1. Al (Fm-3m, #225), brittle cleavage along a (111) sheet of Ni solutes occupying Al lattice sites, Ni areal density 3.63 nm⁻², i.e. 1 per 4 in-plane primitive cells, uncharged cell, interlayer spacing 2.30 Å at the cut: r²SCAN+rVV10 on r²SCAN geometries (remark: not checked against measurements) ideal work of separation to form two relaxed surfaces 2.31 J/m^2